## trigonal Sn8Ge7Si (P3m1, #156), +1.5% biaxial strain parallel to (11-20), zero out-of-plane strain
GFN1-xTB (tight binding) results
E(ε) − E(0): 5.141 meV atom⁻¹
mean biaxial stress (tension positive): 1.906 GPa

## monoclinic Fe3Ni (P2/m, #10), uniaxial strain ∥ [100]: +2%
MEAM (force field) results
E(ε) − E(0): 3.958 meV atom⁻¹
longitudinal stress in uniaxial tension (+) or compression (−): 5.310 GPa

## L21 TaCo2Al, +2% biaxial strain parallel to (110), zero out-of-plane strain
DFT-PBEsol results
remark: doubtful
E(ε) − E(0): 15.02 meV atom⁻¹

## L12 Fe3Ge, biaxial ε_∥ = +2%, (001) plane
MACE-MPA-0 (machine-learned potential) results
E(ε) − E(0): 3.270 meV atom⁻¹
mean biaxial stress (tension positive): 1.775 GPa

## Ga5AlAs4Sb2 (P3m1), +2.4% biaxial strain in the (0001) plane, other dimensions held
N12 results
E(ε) − E(0): 11.77 meV atom⁻¹
mean biaxial stress (tension positive): 3.248 GPa

## monoclinic Ge3Si (P2_1/m, #11), biaxial ε_∥ = +2%, (001) plane
DFT (LDA) results
E(ε) − E(0): 9.399 meV atom⁻¹
mean biaxial stress (tension positive): 3.431 GPa

## triclinic C14H14N4O6 (P-1, #2), uniaxial strain ∥ [010]: -2.4%
rVV10 results
E(ε) − E(0): 0.248 meV atom⁻¹
longitudinal stress in uniaxial tension (+) or compression (−): -0.376 GPa

## rhombohedral CuInSi2O6 (R3, #146), +1% biaxial strain parallel to (0001), zero out-of-plane strain
DFT-r2SCAN results
E(ε) − E(0): 2.992 meV atom⁻¹
mean biaxial stress (tension positive): 5.349 GPa